DFT results

rev-vdW-DF2 gives atomic S on the Mo/Si-terminated tetragonal MoSi2(110) surface (1.9 S/nm², most stable site) a ν_min(S) (lowest of 3 modes, fixed host) of 91 cm^-1, a S vibrational frequency (second highest of three modes, frozen lattice) of 203 cm^-1 and a highest of the three S normal-mode frequencies in a rigid host of 330 cm^-1.
rev-vdW-DF2 predicts that the transition state of sulfur in-diffusion at the silicon-terminated CoSi2(111) surface (2.0 S atoms per nm², between the lowest-energy surface and subsurface (depth ≤ 2.58 Å) sites) (remark: the saddle leads to a state with a displaced host atom) has a ν_⊥(S) (lower of two modes perpendicular to the path, fixed host) of 342 cm^-1 and a higher of the two S vibrational frequencies perpendicular to the path (host atoms fixed) of 358 cm^-1.
rev-vdW-DF2 predicts that the transition state for diffusion of S into the Al-terminated γ-TiAl(110) surface (indices of the four-atom cell, 1.5 S atoms/nm², between its most stable site on the surface and that up to 2.15 Å deep) (remark: the saddle leads to a state with a displaced host atom) has a ν_⊥(S) (lower of two modes perpendicular to the path, fixed host) of 242 cm^-1 and a higher of the two S vibrational frequencies perpendicular to the path (host atoms fixed) of 366 cm^-1.
rev-vdW-DF2 predicts that the TS for inward diffusion of S at Rh(100) (1.7 sulfur atoms per square nanometre, between its most stable site on the surface and its most stable site 2.15 to 4.3 Å down) (remark: the saddle leads to a state with a displaced host atom) has a ν_⊥(S) (lower of two modes perpendicular to the path, fixed host) of 253 cm^-1 and a higher of the two S vibrational frequencies perpendicular to the path (host atoms fixed) of 304 cm^-1.